Simulation summary

Calculations on a surface O atom (bonded to 4 La; 0.7 Å below the adsorbate-free surface's top heavy atom) beside intact adsorbed acetylacetone (enol) on bare h-La₂O₃(0001) (θ = 0.83 nm⁻²) with r²SCAN+rVV10 (remark: at best metastable, as a reacted form is lower) yield a d_min(O–La) of 2.31 angstrom and a longest O–La bond of 2.83 angstrom.